At the r2SCAN+SOC level, tetragonal Al₂Cu₂PtIrTi₂ (P4̄m2) shows a DOS within ~0.4 eV of E_F of 0.501 states/eV per atom.
According to GGA-PBEsol, monoclinic Al₂₅Sc₂Ti₉ (Cm) (small pair separation) has a DOS within ~0.4 eV of E_F of 0.556 states/eV per atom and an energy of the pair relative to the two isolated defects of 0.542 eV.
According to r2SCAN+D3(BJ), Ag2BrI (P63mc) has a length of lattice vector a of 4.390 angstrom, a lattice constant c of 14.15 angstrom, a mass per unit volume of 5.942 g cm⁻³, a ⟨d_NN⟩ of 2.778 angstrom and a mean interlayer d-spacing of 7.073 angstrom.
According to GGA-PBEsol, Lu4Zr3O12 (P1) has an ε_∞ (isotropic average) of 4.728 and a static refractive index n(0) averaged over directions of 2.174.
At the PBEsol+D3(BJ) level, a neutral indium monovacancy (site 5 of 7) in monoclinic GaIn₇Se₇S (Pm) (32-atom cell, μ_i = μ_i(pure element)) (remark: doubtful: it includes the strain energy of another functional's geometry) shows an energy of formation of 2.69 eV.
According to PBEsol+U, Au substituting for V in alpha-V2O5 (Pmmn) (1 in 8) has a total magnetic moment per cell of 2 μ_B and a largest on-site spin moment of 1.105 μ_B.
At the HSE06 level, the (100) surface of Ti4InGa (C2/m) (13.5 Å film) shows a calculated bandgap of 0.00 eV.
According to MS-PBEl, tetragonal Ru₂ZrSiGe (I4mm) has an atomic volume of 16.0 Å3/atom.
According to PET-OMAD-S (machine-learned potential), monoclinic Zn₆Ir₃Mg₂ (C2/m) has a bulk elastic modulus of 141 GPa.
At the v2-sregTM level, a platinum-on-nickel substitution in shandite-type In₂Ni₃Se₂ (1 out of 12) shows a DOS within ~0.4 eV of E_F of 0.494 states/eV per atom.
According to r²SCAN, a neutral interstitial carbon atom in tetragonal Al₄Co (I4/mmm) (25-atom host supercell) has a DOS within ~0.4 eV of E_F of 0.371 states/eV per atom.
At the HSE12 level, Pd2Ge (P31m) shows a DOS within ~0.4 eV of E_F of 0.183 states/eV per atom.
According to r²SCAN, a lead-on-indium substitution in trigonal BiInAuNi₃ (P3m1) (1 out of 6) has a DOS within ~0.4 eV of E_F of 0.531 states/eV per atom.
According to r2SCAN+rVV10, tetragonal NiY₂N₂ (I4/mmm) has an atomic volume of 14.1 Å3/atom.
At the r²SCAN level, monoclinic BaLi₂SiSSe₃ (Cm) shows a direction-averaged hole mass m_h (harmonic mean) of 0.801 m0, a Hill-averaged shear modulus G_H of 20.58 GPa, a VRH Young's modulus of 52.42 GPa, an isotropic Poisson ratio (VRH) of 0.273, an isotropic aggregate V_P of 4.178 km s⁻¹ and a transverse wave speed c_T in a polycrystalline solid of 2.333 km s⁻¹.
According to PET-OMat-S (machine-learned potential), a neutral zirconium monovacancy (site 2 of 3) in monoclinic WTaZr₃C₅ (Cm) (30-atom cell, μ_i = μ_i(pure element)) has an energy of formation of 8.03 eV.
According to HSE06, Be substituting for B (6-fold site) in alpha-B (R-3m) (1 in 48) has a calculated widest DOS gap near the Fermi level E_F of 1.048 eV, a calculated occupied-unoccupied gap of 0.519 eV, a total magnetic moment per cell of 1 μ_B and a largest on-site spin moment of 0.251 μ_B. Experiment gives undoped B (phase not stated) a band gap of 1.55 eV (298 K).
At the r²SCAN level, a neutral niobium monovacancy (site 7 of 7) in orthorhombic Rh₃Nb₁₃ (Amm2) (32-atom host supercell) shows a DOS within ~0.4 eV of E_F of 0.860 states/eV per atom.
According to PET-MAD-S 1.6 (machine-learned potential), a tetragonal Ga₃PtBa(100) slab (I4mm) (film thickness 11.2 Å) has a surface energy of 0.84 J/m^2.
At the HSE06 level, monoclinic ordered Sn₀.₄Ge₀.₆ (Cm) shows a DOS within ~0.4 eV of E_F of 0.034 states/eV per atom.
At the r²SCAN level, rhombohedral Au₄LiNa₃Br₈ (R3̄m) shows a calculated bandgap of 3.10 eV.
According to r²SCAN, an aluminum-on-silicon substitution (5-fold site) in orthorhombic FeLaSi₂ (Cmcm) (1 out of 16) has a substitution energy E_sub of 1.15 eV.
According to evGW@r2SCAN, M'-YTaO4 (P2/c) has a median optical excitation energy of 11.59 eV.
According to r²SCAN, a hexagonal Sn₂In₃RhSr₃(101̄0) slab (P6̄2m) (film thickness 20.0 Å) (remark: doubtful) has a DOS within ~0.2 eV of E_F of 0.622 states/eV per atom.